Calculated properties

[r2SCAN] Ba₂LaFe₃O₉ (space group P3̄m1, no. 164), neutral vacancy on the O sublattice (V(O)) (site 2 of 2), 45-atom supercell, referenced to the pure elements: formation enthalpy = 2.1 eV
[r2SCAN] Sc₁₀In₃Te₃ (space group P6̄2m, no. 189), neutral vacancy on the Sc sublattice (V(Sc)) (next to 3 In, 2 Sc and 3 Te), 32-atom supercell, referenced to the pure elements: formation enthalpy = 1.3 eV